[PET-OMAD-S (machine-learned potential)] InAl3PBi3 (No. 25): bulk modulus B = 46 GPa